We ran HSE06 + SOC on the S dopant occupying void site 3, surrounded by 3 Ti, 1 Ge and 3 Si atoms, in the film of amorphous-Ti0.50(Si,Ge)0.50-on-Si0.5Ge0.5 contact sample 10 and found that its segregation energy E_seg from the bulk is -2.71 eV and its electron Schottky barrier shift ΔφBn is -0.0349 eV.
When Sb for Si in the film (site 5, with 7 Ti and 1 Ge as neighbours) at a contact of amorphous Ti0.50(Si,Ge)0.50 on Si0.5Ge0.5, sample 21 is calculated with PET-MAD (a learned potential, unrelaxed), the segregation energy E_seg from the bulk is -1.06 eV.
When the C dopant occupying Si site 2 in the film of an a-Ti0.50(Si,Ge)0.50-on-Si0.5Ge0.5 contact (coordination 4 Ti + 2 Ge + 1 Si, sample 21) is calculated with r²SCAN (VASP, relaxed), the segregation energy E_seg from the bulk is -0.673 eV, the electron Schottky barrier shift ΔφBn is 0.0246 eV and the excess volume introduced by the dopant is -10.6 Å³.
When the Se_Ge defect at film site 12 of the a-Ti0.50(Si,Ge)0.50/Si0.5Ge0.5 contact (coordinated by 4 Ti and 2 Ge, wide sample 7) is calculated with HSE06 + SOC, the segregation energy E_seg from the bulk is -2.39 eV and the electron Schottky barrier shift ΔφBn is -0.0831 eV.
We ran r²SCAN (our DFT code, on VASP's structure) on P substituting for Si in plane 5 (site 8, 4 Si neighbors) at the a-Ti0.50Si0.50/Si interface, wide sample 1 and found that its segregation energy E_seg from the bulk is -0.22 eV and its electron Schottky barrier shift ΔφBn is -0.343 eV.
We ran r²SCAN (VASP, relaxed) on substitutional B on Ge site 3 of plane 2, with 2 Ge and 2 Si nearest neighbors, in sample 1 of an amorphous Ti0.62(Si,Ge)0.38 contact to Si0.5Ge0.5 and found that its segregation energy E_seg from the bulk is 0.439 eV, its electron Schottky barrier shift ΔφBn is 0.321 eV and its excess volume introduced by the dopant is -11.5 Å³.
We ran HSE06 + SOC on As_Si in the film at the a-Ti0.50Si0.50/Si interface (sample 1, site 8, neighbors: 7 Ti, 1 Si) and found that its segregation energy E_seg from the bulk is -1.24 eV and its electron Schottky barrier shift ΔφBn is -0.0153 eV.
We ran PET-MAD (a learned potential, unrelaxed) on sample 19 of silicon contacted by amorphous Ti0.50Si0.50 with the Si atom at site 4 of plane 2 (adjacent to 1 Ti and 4 Si) replaced by Ga and found that its segregation energy E_seg from the bulk is -0.207 eV.
When In for Si in plane 4 (site 1, with 4 Si as neighbours) at a contact of amorphous Ti0.33Si0.67 on Si, sample 2 is calculated with r²SCAN (VASP, relaxed, force limit: 0.01, spin orbit: False), the segregation energy E_seg from the bulk is -0.122 eV, the electron Schottky barrier shift ΔφBn is 0.465 eV and the excess volume introduced by the dopant is 4.47 Å³.
When Se for Si in the film (site 9, with 5 Ti and 1 Si as neighbours) at a contact of amorphous Ti0.50Si0.50 on Si, sample 10 is calculated with r²SCAN (VASP, relaxed), the segregation energy E_seg from the bulk is -1.65 eV, the electron Schottky barrier shift ΔφBn is -0.0263 eV and the excess volume introduced by the dopant is 1.62 Å³.
We ran r²SCAN (VASP, relaxed) on B_Si in the film at the a-Ti0.50Si0.50/Si interface (sample 17, site 8, neighbors: 7 Ti, 3 Si) and found that its segregation energy E_seg from the bulk is -1.03 eV, its electron Schottky barrier shift ΔφBn is -0.106 eV and its excess volume introduced by the dopant is -20.2 Å³.
When sample 4 of silicon contacted by amorphous Hf0.50Si0.50 with the Si atom at site 4 of plane 2 (adjacent to 1 Hf and 4 Si) replaced by In is calculated with r²SCAN (VASP, relaxed, k points: 4, spin orbit: False), the segregation energy E_seg from the bulk is -1.73 eV, the electron Schottky barrier shift ΔφBn is 0.173 eV and the excess volume introduced by the dopant is 9.54 Å³.
We ran r²SCAN (VASP, relaxed) on the P-for-Si substitution in layer 3 of a-Ti0.33(Si,Ge)0.67/Si0.5Ge0.5 interface sample 4 (site 1, NN: 3 Ge + 1 Si) and found that its segregation energy E_seg from the bulk is -0.475 eV, its electron Schottky barrier shift ΔφBn is -0.403 eV and its excess volume introduced by the dopant is -0.580 Å³.
We ran r²SCAN (VASP, relaxed) on Sb for Si in plane 4 (site 1, with 4 Si as neighbours) at a contact of amorphous Ti0.50Si0.50 on Si, sample 11 and found that its segregation energy E_seg from the bulk is 0.0885 eV, its electron Schottky barrier shift ΔφBn is -0.427 eV and its excess volume introduced by the dopant is 8.86 Å³.
When a substitutional Sn atom on Ge site 4 of atomic plane 1, coordinated by 2 Ti and 2 Si, in wide sample 5 of an amorphous Ti0.50(Si,Ge)0.50 contact to Si0.5Ge0.5 is calculated with PET-MAD (a learned potential, unrelaxed), the segregation energy E_seg from the bulk is -0.504 eV.
When the In-for-Si substitution in layer 3 of a-Ti0.62(Si,Ge)0.38/Si0.5Ge0.5 interface sample 1 (site 1, NN: 2 Ge + 2 Si) is calculated with HSE06 + SOC, the segregation energy E_seg from the bulk is -0.439 eV and the electron Schottky barrier shift ΔφBn is 0.339 eV.